Simulation summary

HfZr3Pd2 (P4mm) by BEEF-vdW -> volume 20.2 Å³/atom